Computed values

| formula | symmetry | system | theory | remark | result |
|---|---|---|---|---|---|
| wurtzite AlN | #186 | O_N-Ge_Al pair, charge -1, spin 1/2, about C1 symmetry | hybrid DFT (HSE06) | this charge is never the stable one | total aluminum spin population 0.30 electrons; total germanium spin population 0.34 electrons; total nitrogen spin population 0.33 electrons; total oxygen spin population 0.02 electrons |
| α-Al2O3 | - | Si_Al-Hf_Al pair, charge +1, spin 1/2, about C3 symmetry | DD-PBE0 on HSE06 geometries | this charge is never the stable one | total aluminum spin population 0.01 electrons; total hafnium spin population 0.12 electrons; total oxygen spin population 0.44 electrons; total silicon spin population 0.43 electrons |